DFT results

r2SCAN+rVV10 gives an F atom (bonded to Pt of the surface) of the adsorbed product of the step MoF6 → MoF5* + F* on clean Pt(111) (surface coverage 0.94 nm⁻²) (remark: the program warned about the relaxation's electronic state; the product may have lower forms) a bond length F-Pt (to the surface) of 1.95 Å and a height above the adsorbate-free surface's top heavy atom of 2.0 Å.